transition-state theory on r2SCAN+rVV10 predicts that an isolated Ru adatom on Cu(111) with 25% Sn in the top layer (remark: not checked against measurements; functionals disagree on its spin; the added element's arrangement is assumed; the prefactor is assumed, and may be tenfold off) has an adatom-surface atom exchange rate per path at 25 °C of 6.7e-06 s⁻¹, an adatom-surface atom exchange rate per path at 100 °C of 0.022 s⁻¹, an adatom-surface atom exchange rate per path at 250 °C of 230 s⁻¹ and an adatom-surface atom exchange rate per path at 400 °C of 40000 s⁻¹.

transition-state theory on r2SCAN+rVV10 predicts that an isolated Ru adatom on Mo(110) with 25% Si in the top layer (remark: not checked against measurements; the added element's arrangement is assumed; the prefactor is assumed, and may be tenfold off) has an adatom-surface atom exchange rate per path at 25 °C of 0.019 s⁻¹, an adatom-surface atom exchange rate per path at 100 °C of 14 s⁻¹, an adatom-surface atom exchange rate per path at 250 °C of 25000 s⁻¹ and an adatom-surface atom exchange rate per path at 400 °C of 1.6e+06 s⁻¹.

transition-state theory on RPBE with r2SCAN+rVV10's prefactor gives an isolated Ru adatom on W(110) with 25% Sn in the top layer (remark: not checked against measurements; the added element's arrangement is assumed; the prefactor is assumed, and may be tenfold off) an adatom-surface atom exchange rate per path at 25 °C of 2.7e-14 s⁻¹, an adatom-surface atom exchange rate per path at 100 °C of 4e-09 s⁻¹, an adatom-surface atom exchange rate per path at 250 °C of 0.0031 s⁻¹ and an adatom-surface atom exchange rate per path at 400 °C of 5.6 s⁻¹.